First-principles data

At the LAK on r2SCAN geometries level, a Ga atom (bonded to 4 O; 3.12 Å from the defect) at an O vacancy holding two H (charge 0; as two H on metals; the missing O was bonded to 2 In and 2 Zn; nearest metals Zn at 1.8 Å, Zn at 2.0 Å, In at 2.2 Å, Ga at 3.4 Å and Ga at 3.5 Å) in amorphous InGaZnO4 generated with a cooling rate of 270 K/ps (remark: such values missed their lab check; a learned potential made the glass; includes a lasting rearrangement of the glass) shows a C_Q(⁷¹Ga) of 15.4 MHz.